{"formula": "first transition state in the aqueous cleavage of the B-O bond of B(OH)2-OSi(OH)3 (a cluster model of borosilicate glass) by water", "case": "2 further explicit waters, in pure water, associative path; at this point: B-O forms", "xc": "ωB97M-V/SMD//B3LYP-D4", "Wiberg bond index (WBI) for the B-O bond to the departing group": 0.89, "IAO atomic charge at the B centre [e]": 0.93, "charge of the departing O atom in the intrinsic atomic orbital basis [e]": -0.88, "Wiberg bond index of the forming B–O bond": 0.32}